Computed values

We ran DFT-r2SCAN on Zn3MgCsP3 (space group Pmm2, #25) and found that its direction-averaged hole mass m_h (harmonic mean) is 0.453 m0. We ran DFT (LDA) on NaBrF2 (space group P63/mmc, #194) and found that its direction-averaged hole mass m_h (harmonic mean) is 1.085 m0.